{"formula": "Mg3Cd2ZnS6", "sg": "P3m1", "case": "Ga substituting for Zn, 1 in 4", "xc": "LDA", "remark": "doubtful: the moment doesn't fit the electron count, so bands are partly filled on this k-mesh", "net spin moment of the cell [μB]": 0.754, "largest spin moment on one atom [μB]": 0.173}
{"formula": "A15 PtNb₃", "case": "Pb atom occupying a Nb lattice site (Pb(Nb)), 8.33% Pb doping", "xc": "r²SCAN", "lattice constant a [Å]": 5.205, "mean distance from the doped site to its 14 nearest neighbours [Å]": 3.060, "change in volume per atom [%]": 1.954}